| formula | space group | system | method | net magnetic moment μ [μB per atom] |
|---|---|---|---|---|
| CoCu2 | No. 225 | (111) surface plane, film thickness 12.5 Å | PBEsol | 0.55 |
| MnPt4Zn3 | No. 47 | - | LDA | 0.55 |